Simulation summary

* WC-type tantalum arsenide, +3% biaxial strain in the (0001) plane, other dimensions held: PBE average DOS within approximately ±0.2 eV of the Fermi level 0.173 states/eV per atom, average vF 3.571 10⁵ m/s, E_strain 31.40 meV/atom, direction-averaged in-plane stress σip (positive for tension) 8.979 GPa